[DFT (LDA)] Mo2SeTe3 (space group P3m1), (0001)-plane biaxial strain: +2.4%, cell clamped out of plane: reciprocal of the direction-averaged inverse hole effective mass = 1.119 m₀
[PET-OMat-S (machine-learned potential)] AlSc2YN4 (space group I-4m2): atomic volume = 11.8 Å³ per atom